Computed values

crystal  system  functional  remark  result
amorphous 5:1:6 indium-gallium-zinc oxide  O atom (bonded to 2 In and 2 Zn; 3.07 Å from the defect) at an O vacancy with one H 2.5 Å away (charge -1; as H on metal; the missing O was bonded to 2 In and 2 Zn; the metals nearest to the vacant site are In at 1.6 Å, In at 1.9 Å, In at 2.5 Å, Zn at 2.5 Å and Zn at 2.8 Å)  DFT-r2SCAN  such values missed their lab check; a learned potential made the glass; it may ionize in a larger cell; metals trap two of the electrons, and in HSE06 such forms are almost never as stable as charge +1; includes a lasting rearrangement of the glass; the sign means little, as η is near 1  ¹⁷O quadrupole coupling C_Q (eQV_zz/h) -2.70 MHz; quadrupole asymmetry parameter η 0.99
CH2C(C)CH(a) → CH2CC(a) + CH(a), RuAl(110), Al/Ru termination  -  harmonic transition-state theory on RPBE//rev-vdW-DF2  -  200 °C forward rate constant, log10(k/s⁻¹) 8.6; 300 °C forward rate constant, log10(k/s⁻¹) 9.5; 400 °C forward rate constant, log10(k/s⁻¹) 10.0; log10 of the reverse rate constant in s⁻¹ at 300 °C, per site at unit coverages 3.5